DFT results

When a Zn atom (bonded to 5 O; to 4 O without the defect; 3.94 Å from the defect) at interstitial H (charge -1; as a hydroxyl; nearest metals In at 2.6 Å, In at 2.6 Å, Ga at 2.7 Å, Ga at 2.8 Å and In at 2.8 Å) in low-density amorphous structure of InGaZnO4 at 5.24 grams per cubic centimetre is calculated with DFT-r2SCAN (remark: such values missed their lab check; a learned potential made the glass; metals trap two of the electrons, and in HSE06 such forms are almost never as stable as charge +1), the quadrupole coupling C_Q of ⁶⁷Zn is 31.6 MHz and the field-gradient asymmetry η is 0.25.